Computed values

With r²SCAN+rVV10, we obtain for a neutral In atom on Si's site in H-covered Si(001)-2×1, strained by −3.0% in its plane (2.22 nm² cell) (remark: this method missed its lab check) a surface segregation energy from the 9th to the 6th atomic layer, negative if favored of -0.01 eV and a segregation energy from the ninth atomic layer to the top atomic layer, with that site's H gone to the gas as ½ H2 (negative if favourable) of -0.52 eV.